Computed values

formula & space group & case & method & computed band-gap energy [eV] & measured \\
\hline
stannic sulfide & Pnnm, orthorhombic & - & HSE06 & 0.41 & SnS2 (P-3m1): band gap = 2.2 eV (298 K, direct) \\
BaAg2Sn2 & I4/mmm, tetragonal & - & r²SCAN-L & 0.00 & - \\
hafnium(IV) oxide & P42/nmc, tetragonal & - & HSE06 & 6.36 & HfO2 (phase not stated): band gap = 5.65 eV (300 K) \\
LaLuCu2O2Se2 & P4mm, tetragonal & - & HSE06 & 2.07 & - \\
CaZrP2 & R-3m, rhombohedral & - & GAM & 0.00 & - \\
CdAlGeN3 & P21, monoclinic & - & HSE06 & 2.92 & - \\
ordered Cd0.25Zn0.75S0.75Te0.25 & Cm, monoclinic & - & optB86b-vdW & 0.21 & - \\
LuMnNiGe2 & I-4m2, tetragonal & - & r2SCAN & 0.00 & - \\
TiNbC & I41md, tetragonal & - & HSE06 & 0.00 & - \\
Fr2KYI6 & Fm-3m, cubic & on the lattice of Fr2KYBr6 & r²SCAN+SOC & 3.35 & - \\
Co2TiSi2 & I4/mmm, tetragonal & on the lattice of Co2HfSi2 & LDA & 0.00 & - \\
Cd4SSe2Te & I-42m & - & LDA & 0.35 & - \\